## La₂Pt₂I (space group P6₃/mmc)
r2SCAN+rVV10, from the Fermi surface results
average plasma frequency: 2.52 eV

## BiCdSe₂Cl (space group C2/m)
r2SCAN+rVV10 results
lowest Γ-point optical vibrational wavenumber: 33 cm^-1
highest zone-centre vibrational frequency including the LO shift: 220 cm^-1
average frequency of the IR-active modes: 63 cm^-1

## CdIn₂Se₄ (space group I4̄2m)
r2SCAN+rVV10 results
net spin moment: 0.00 μB/atom

## Tl₂Mn₂O₇ (space group Fd3̄m)
r2SCAN+U results
cell volume per atom: 11.1 A^3/atom